Calculated properties

crystal	system	theory	remark	kinetic energy of the reflected Ne [eV]	share of its energy that the reflected Ne keeps [%]	exit angle of the reflected Ne (from the normal) [degrees]	scattering angle of the reflected Ne (from its incident direction) [degrees]
clean m-HfO2(-111)	one impact of a neutral 50 eV Ne atom, incident along the normal, aimed at a point 0.1 Å from the highest Hf atom, on a line that passes 1.69 Å from O at the top and 0.10 Å from Hf 0.9 Å below the top, slab at 0 K	r2SCAN molecular dynamics	not checked against measurements; the pseudopotentials make the closest collision's repulsion too high; one trajectory, not a mean	32.31	64.6	11	169